Simulation summary

Within r2SCAN meta-GGA, tetragonal Ta2B (I4/m, No. 87) is found to have a bulk modulus of 258 GPa. orthorhombic CuNiO2 (Cmmm, No. 65) was studied in r2SCAN+U, where its bulk modulus equals 192 GPa. orthorhombic TaOF3 (Immm, No. 71) was studied in r2SCAN+rVV10, where its bulk modulus equals 86 GPa. Within r2SCAN+rVV10, cubic MgBe3Te4 (P-43m, No. 215) is found to have a bulk modulus of 54 GPa. tetragonal Cd5OS4 (I-4m2, No. 119) was studied in r2SCAN meta-GGA, where its bulk modulus equals 67 GPa. Within r2SCAN meta-GGA, orthorhombic CsBa2Pd2Si15 (Imma, No. 74) is found to have a bulk modulus of 76 GPa. Within r2SCAN meta-GGA, tetragonal Hf2TiSiO8 (I-4, No. 82) is found to have a bulk modulus of 241 GPa. tetragonal BaMg2Cd4 (I4/mmm, No. 139) was studied in r2SCAN meta-GGA, where its bulk modulus equals 42 GPa. Within r2SCAN+U, monoclinic Ni4VO4(PO4)F2 (P2_1/c, No. 14) is found to have a bulk modulus of 124 GPa. Within r2SCAN+rVV10, hexagonal RbBeP (P6_3/mmc, No. 194) is found to have a bulk modulus of 48 GPa. Cs8Zn3BeTi4O16 (C2) was studied in r2SCAN meta-GGA, where its bulk modulus equals 57 GPa. Within r2SCAN meta-GGA, cubic HoCoSb (F-43m, No. 216) is found to have a bulk modulus of 88 GPa. Within r2SCAN+rVV10, tetragonal In4GeAs3 (I-42m, No. 121) is found to have a bulk modulus of 56 GPa. Within DFT (PBEsol), monoclinic W2MoO7F2 (C2/m, No. 12) is found to have a bulk modulus of 190 GPa. monoclinic Fe2Al3Te2 (P2/m, No. 10) was studied in r2SCAN meta-GGA, where its bulk modulus equals 33 GPa. MnCu3 (P4/mmm) was studied in r2SCAN meta-GGA, where its bulk modulus equals 135 GPa. Mg2GeS3 (P-3m1) was studied in r2SCAN meta-GGA, where its bulk modulus equals 76 GPa. Within r2SCAN meta-GGA, rhombohedral FeRu3Si4 (R-3m, No. 166) is found to have a bulk modulus of 274 GPa. Within r2SCAN meta-GGA, tetragonal La2BiHfO4 (P4/mmm, No. 123) is found to have a bulk modulus of 101 GPa. Within r2SCAN+rVV10, orthorhombic MgZn3Sb8O16 (C222, No. 21) is found to have a bulk modulus of 60 GPa. orthorhombic Cu2ZnSnSe2S2 (Fmm2, No. 42) was studied in r2SCAN meta-GGA, where its bulk modulus equals 70 GPa. Within r2SCAN meta-GGA, rhombohedral ThMn3NiP12 (R-3, No. 148) is found to have a bulk modulus of 154 GPa. triclinic CuZn3InS5 (P1, No. 1) was studied in r2SCAN meta-GGA, where its bulk modulus equals 76 GPa. Within r2SCAN meta-GGA, Ni3Ge2 (Pnma) is found to have a bulk modulus of 173 GPa. Within r2SCAN meta-GGA, Ba6Sn2NBr (P21/c) is found to have a bulk modulus of 28 GPa. Within r2SCAN meta-GGA, rhombohedral Tl6UO12 (R-3, No. 148) is found to have a bulk modulus of 133 GPa. Within r2SCAN meta-GGA, wurtsalt ZnZrN2 (P3m1, No. 156) is found to have a bulk modulus of 193 GPa. Within r2SCAN meta-GGA, Cu13Al3 (Amm2) is found to have a bulk modulus of 152 GPa. Within r2SCAN meta-GGA, tetragonal ThBeB3 (P4/mbm, No. 127) is found to have a bulk modulus of 157 GPa. Within DFT (PBEsol), tetragonal W3Ge2 (I4/mmm, No. 139) is found to have a bulk modulus of 233 GPa. Within r2SCAN+rVV10, orthorhombic K2MgSiO4 (Pca2_1, No. 29) is found to have a bulk modulus of 67 GPa. Within r2SCAN meta-GGA, orthorhombic LiNiSi (Pnma, No. 62) is found to have a bulk modulus of 97 GPa.